## gas-phase reaction Zn(nBu)Cl → ZnHCl + C4H8, C4H8: 1-butene
CCSD(T)//PBE0-D3(BJ) results
remark: not checked against measurements
reaction enthalpy at 298 K: 110.9 kJ/mol

## gas-phase reaction Rh(iPr-amd)(CO)2 + NH3 → Rh(NH2)(CO)2 + HiPr-amd, iPr-amd: N,N'-diisopropylacetamidinato
ωB97M-V//PBE0-D3(BJ) results
remark: not checked against measurements
reaction enthalpy at 298 K: 143.8 kJ/mol
Gibbs energy of reaction at 298 K and 1 bar: 129 kJ/mol
Gibbs energy of reaction at 500 K and 1 bar: 116 kJ/mol
Gibbs energy of reaction at 700 K and 1 bar: 103 kJ/mol

## gas-phase reaction Al(CH3CH(CH2)CH3)2(hfac) → AlH(CH3CH(CH2)CH3)(hfac) + CH3C(CH2)CH3, hfac: hexafluoroacetylacetonate
ωB97M-V//PBE0-D3(BJ) results
remark: not checked against measurements
reaction enthalpy at 298 K: 109.5 kJ/mol

## gas-phase reaction Ti(tBu)4 → TiH(tBu)3 + Me2C=CH2
ωB97M(2)//PBE0-D3(BJ) results
remark: not checked against measurements
reaction enthalpy at 298 K: 98.7 kJ/mol

## gas-phase reaction As(OiPr)3 → AsH(OiPr)2 + Me2CO
ωB97M-V//PBE0-D3(BJ) results
remark: not checked against measurements
reaction enthalpy at 298 K: 96.3 kJ/mol
Gibbs energy of reaction at 298 K and 1 bar: 39 kJ/mol
Gibbs energy of reaction at 500 K and 1 bar: -1 kJ/mol
Gibbs energy of reaction at 700 K and 1 bar: -40 kJ/mol

## gas-phase ligand exchange Rh(MeCp)(chd) + AlH3 → RhH(chd) + AlH2(MeCp), chd: 1,3-cyclohexadiene
PBE0-D3(BJ)//ωB97X-D3(BJ) results
remark: not checked against measurements
reaction enthalpy at 298 K: 147.1 kJ/mol

## gas-phase reaction MoO2Br2 + SiH(OSiH3)3 → MoH(O)2Br + SiBr(OSiH3)3, second reactant: a molecular model of a hydride; surface modeled: silica
PW6B95-D3(BJ)//ωB97X-D3(BJ) results
remark: not checked against measurements
reaction enthalpy at 298 K: 41.6 kJ/mol

## gas-phase silyl group transfer between TaCl5 and SiHCl3 producing Ta(SiCl3)Cl4 and HCl
PBE0-D3(BJ)//ωB97X-D3(BJ) results
remark: not checked against measurements
reaction enthalpy at 298 K: 112.3 kJ/mol

## the gas-phase reaction SnH3(OiPr) → SnH4 + Me2CO
ωB97M(2)//PBE0-D3(BJ) results
remark: not checked against measurements
reaction enthalpy at 298 K: 62.6 kJ/mol

## the gas-phase ligand exchange NbCl5 + AlH(CH3)2 → NbHCl4 + Al(CH3)2Cl
ωB97M-V//ωB97X-D3(BJ) results
remark: not checked against measurements
reaction enthalpy at 298 K: -78.8 kJ/mol
Gibbs energy of reaction at 100 °C and 1 bar: -84.3 kJ/mol
Gibbs energy of reaction at 200 °C and 1 bar: -85.9 kJ/mol
Gibbs energy of reaction at 300 °C and 1 bar: -87.4 kJ/mol
Gibbs energy of reaction at 400 °C and 1 bar: -89.0 kJ/mol

## gas-phase reaction Al(CH3CH(CH2)CH3)I2 → Al(CH3)I2 + CH3CHCH2
PBE0-D3(BJ) results
remark: not checked against measurements
reaction enthalpy at 298 K: 92.7 kJ/mol
reaction entropy at 298 K and 1 bar: 184 J/(mol K)

## gas-phase reaction Al(iPr-amd)I2 → Al(iPr-amd)I + I, iPr-amd: N,N'-diisopropylacetamidinate
optB88-vdW//PBE0-D3(BJ) results
remark: not checked against measurements
reaction enthalpy at 298 K: 342.4 kJ/mol

## the gas-phase reaction Al(Me-amd)3 + H2O → Al(OH)(Me-amd)2 + HMe-amd, Me-amd: N,N'-dimethylacetamidinato
ωB97M-V//PBE0-D3(BJ) results
remark: not checked against measurements
reaction enthalpy at 298 K: 4.6 kJ/mol
Gibbs energy of reaction at 298 K and 1 bar: -7 kJ/mol
Gibbs energy of reaction at 500 K and 1 bar: -18 kJ/mol
Gibbs energy of reaction at 700 K and 1 bar: -29 kJ/mol

## gas-phase reaction RuF5 → RuF4 + F
rev-vdW-DF2//PBE0-D3(BJ) results
remark: not checked against measurements
reaction enthalpy at 298 K: 335.3 kJ/mol

## bimolecular gas-phase abstraction step H + SiHCl3 → SiHCl2 + HCl
PBE0-D3(BJ)//ωB97X-D3(BJ) results
reaction enthalpy at 298 K: 29.2 kJ/mol

## gas-phase reaction Al(CH3CH(CH3)O)(CH3)2 → Al(CH3CHO)(CH3)2 + CH3
optB88-vdW//PBE0-D3(BJ) results
remark: not checked against measurements
reaction enthalpy at 298 K: 336.0 kJ/mol